Computed values

1. NiCuAg2Hf8 in No. 139: SevenNet-l3i5 (machine-learned potential) compression modulus 115 GPa
2. La2BaO2 in No. 139: HSE06 compression modulus 28 GPa
3. AlIn5P4Sb2 in No. 156, uniaxial [1-100] strain of +0.75%: GAM (remark: without LO-TO splitting) highest optical phonon frequency at Γ 412 1/cm
4. PbZn2O4 in No. 227: LDA (remark: doubtful: it includes the strain energy of another functional's geometry) enthalpy of formation -1.4 eV atom⁻¹
5. PbSrS2 in No. 123: HSE06 calculated band gap 1.3 eV
6. Bi2Au3KRb2 in No. 166: r2SCAN harmonic mean of the directional hole effective masses 0.434 mₑ, isotropic shear modulus μ (Hill approximation) 6.82 GPa, modulus of elasticity (Hill average) 18.21 GPa, elastic modulus C11 28.21 GPa, elastic modulus C12 10.46 GPa
7. NbSe in P63/mmc, on the lattice of NbS: LDA lowest optical-branch frequency at the BZ center (negative for an imaginary mode) 191.4 1/cm
8. AlGa3NSb3 in No. 6: PBEsol enthalpy of formation 0.0 eV atom⁻¹
9. Tl2PdF6 in No. 225: r2SCAN (remark: without LO-TO splitting) highest optical phonon frequency at Γ 589 1/cm
10. Mo3NbS2Se6 in No. 156: rVV10 average DOS within approximately ±0.4 eV of the Fermi level 0.235 states/eV per atom, isotropic shear modulus μ (Hill approximation) 28.62 GPa, modulus of elasticity (Hill average) 72.32 GPa, elastic modulus C11 160.7 GPa, elastic modulus C12 47.13 GPa, elastic modulus C13 13.84 GPa
11. Al2In4AsPSb4 in No. 5: HSE06 calculated band gap 0.7 eV
12. Ga6AuLa in No. 123: HSE12s lowest optical-branch frequency at the BZ center (negative for an imaginary mode) 47.56 1/cm
13. AlGaIn2Sb4 in No. 6: PET-OMat-S (machine-learned potential) compression modulus 41 GPa
14. Bi3Sb2Te in No. 164: LDA compression modulus 59 GPa
15. Zr4Ti3HfN2 in No. 69: HSE06 calculated band gap 0.0 eV
16. Au2Pt in No. 12, uniaxial [100] strain of +2.4%: CHGNet 0.3.0 (machine-learned potential) lowest optical-branch frequency at the BZ center (negative for an imaginary mode) 43.71 1/cm